With DFT-HSE06, we obtain for the Si(110)/SiO2 interface (model A, ε = +3.2%) with Si hopping via O-Si⁴⁺-O around site 1 (θ(Si-O-Si) = 125°, 138°) a formation energy with respect to the atom in crystalline silicon of 3.65 eV.